{"compound": "La2S2Te", "space_group": "P-3m1", "method": "PET-OMat-S (machine-learned potential)", "G_Hill [GPa]": 21.76, "Hill-averaged Young's modulus [GPa]": 57.44, "single-crystal elastic constant C11 [GPa]": 80.36, "single-crystal elastic constant C12 [GPa]": 48.75, "single-crystal elastic constant C13 [GPa]": 35.27, "single-crystal elastic constant C33 [GPa]": 80.32}